Simulation summary

We ran DFT-HSE06 on the (11-20) surface of In4AlN2As3 (R3m) (3.9 Å film) and found that its computed E$_{g}$^dir is 2.447 eV.
We ran PET-OMat-S (machine-learned potential) on AuSnBi2 (Pmmn) and found that its atomic volume is 30 Å^3/atom.